{"formula": "α-Al2O3", "sg": "R-3c", "case": "Pd on Al's site, net spin 1 μB at charge -2 and 0 μB at charge -3", "xc": "HSE06", "remark": "such values missed their lab check", "E_rel (q = -2, from the q = -3 geometry) [eV]": 1.57, "Huang–Rhys factor in charge state -2, starting from the geometry of charge state -3": 65, "effective phonon energy at charge -2, -2/-3 configuration coordinate [meV]": 19, "E_rel (q = -3, from the q = -2 geometry) [eV]": 1.79, "Huang–Rhys factor in charge state -3, starting from the geometry of charge state -2": 81, "effective phonon energy at charge -3, -2/-3 configuration coordinate [meV]": 18}
{"formula": "Mo(110) with 3.6 Cl per nm² on its terrace", "case": "etch step *MoCl3 + *Cl → MoCl4(g) (the Mo is an adatom, and takes Cl from the terrace), 1.12 nm² cell", "xc": "rev-vdW-DF2//r2SCAN+rVV10", "remark": "not checked against measurements; a structure isn't fully relaxed; its electronic state is in doubt", "reverse barrier from the adsorbed products [eV]": 0.45}
{"formula": "a-InGaZnO4 (cooling rate 3 K/ps)", "case": "96 O atoms, melt-quench model no. 8, without defects", "xc": "r2SCAN", "remark": "not checked against measurements; a learned potential made the glass", "standard deviation of the initial-state O 1s core-level shift across atoms [eV]": 0.33, "min. O 1s ΔE_B (initial state, vs. mean) [eV]": -0.75, "ΔBE_max(O 1s) (initial-state approximation, referenced to the site average) [eV]": 0.76}
{"formula": "surface-hydroxylated m-ZrO2(-111) (4.5 OH_br/nm²)", "case": "S atom (in CH3O3S; bonded to 3 O and C) of the adsorbed product of the step OH* + MeSO3H → O3SMe* + H2O, surface coverage 0.75 nm⁻²", "xc": "r2SCAN+rVV10", "remark": "the product may have lower forms", "smallest bonded S–O distance [Å]": 1.46, "maximum bond distance r_max(S–O) [Å]": 1.49, "r(S-C) [Å]": 1.76, "Δz above the uppermost heavy atom of the adsorbate-free surface [Å]": 1.1}
{"formula": "B1 magnesium oxide", "case": "phosphorus-for-oxygen substitution (PO)", "xc": "G0W0 from r2SCAN + r2SCAN relaxation energies", "remark": "an unsure finite-size correction; the host's gap may be too narrow; not converged with the cell's size; not checked against measurements", "E(5+/3+) - E_VBM [eV]": 2.24}
{"formula": "vanadium on W's site in free-standing monolayer 2H-WS2", "xc": "dielectric-dependent range-separated hybrid r2SCAN", "preferred charge state when the Fermi level lies at the middle of the band gap [e]": -1, "maximum stable defect charge q_max [e]": 1, "smallest stable q (signed) [e]": -1}
{"formula": "Σ97 (978)[11-2] symmetric tilt grain boundary in bcc W", "xc": "PBEsol", "remark": "the same calculation in r2SCAN missed its lab check", "interfacial energy of the grain boundary [J/m²]": 2.620}
{"formula": "a 5-atom Ag cluster on bare WC(0001), ending in W", "case": "lowest form found, unreacted with the surface", "xc": "RPBE", "remark": "the same calculation in r2SCAN+rVV10 missed its lab check; a larger cell may hold a lower, longer shape", "adatom detachment energy (one atom, final state an isolated adatom) [eV]": 0.04}
{"formula": "amorphous 2:1:1 indium-gallium-zinc oxide", "case": "Ga atom (bonded to 4 O; 3.41 Å from the defect) at an O vacancy (charge 0; the missing O was bonded to 2 In and 2 Zn; nearest metals Zn at 1.6 Å, Zn at 1.9 Å, In at 2.1 Å, In at 2.5 Å and Ga at 3.4 Å)", "xc": "r2SCAN", "remark": "not checked against measurements; a learned potential made the glass; with the core hole its sign may differ", "initial-state Ga 1s core-level binding energy shift relative to the Ga average in the defect-free film [eV]": -0.28, "ΔE_B(Ga 1s, initial state) with respect to the same site in the defect-free cell [eV]": 0.03}
{"formula": "SiCl4 adsorbed on α-cristobalite SiO2(101) with 2.4 –OSi(CH3)3 and 2.4 –OH per nm²", "case": "coverage 0.61 × 10¹⁴ cm⁻², molecular state", "xc": "RPBE-D3//r2SCAN+rVV10", "remark": "not checked against measurements; distant slab atoms move, so it may depend on the cell's size; one of several forms of this termination", "E_ads (negative for stable adsorption) [eV]": -0.36}
{"formula": "Si0.5Ge0.5(100)-(2×1) slab with one H adsorbed on each atom of the surface dimers", "case": "reaction Si-H* + AsH3 → Si-AsH2* + H2, in-plane cell area 1.22 nm², pressure of the gas 10 Pa", "xc": "transition-state theory on ωB97M-V//r2SCAN+rVV10", "remark": "r2SCAN+rVV10 missed its lab check on sticking probabilities; one random arrangement of the alloy; with estimated vibrations", "log10 of the site-normalised net rate (s⁻¹) at 150 °C, parallel reactions not considered": -24.2, "log10 of the site-normalised net rate (s⁻¹) at 250 °C, parallel reactions not considered": -19.2, "log10 of the site-normalised net rate (s⁻¹) at 350 °C, parallel reactions not considered": -15.8, "log10 of the site-normalised net rate (s⁻¹) at 450 °C, parallel reactions not considered": -13.4}
{"formula": "amorphous 5:1:6 indium-gallium-zinc oxide", "case": "O atom (bonded to 2 In and 2 Zn; 2.83 Å from the defect) at an O vacancy (charge +2; the missing O was bonded to 2 In and 1 Zn; nearest metals Zn at 2.1 Å, In at 2.4 Å, In at 2.4 Å, Zn at 3.0 Å and In at 3.3 Å)", "xc": "HSE06 on r2SCAN geometries", "remark": "such values missed their lab check; a learned potential made the glass; includes a lasting rearrangement of the glass", "¹⁷O C_Q [MHz]": -2.84}